Simulation summary

(CH3)2NNH2* → N(CH3)2* + NH2* on CO-precovered Ir(111) (7.8 CO/nm²), cell cross-section 1.03 nm^2; rev-vdW-DF2 (remark: the layer rearranges into a higher form than its reference, and a lower one may exist); d<sub>TS</sub>(N–N) of the breaking bond: 3.20 Å; absolute value of the transition-state imaginary frequency, frozen slab: 85 cm⁻¹; q<sub>Bader</sub>(ads) at the TS: -0.26 e; ZPE difference between transition state and initial state: -0.21 eV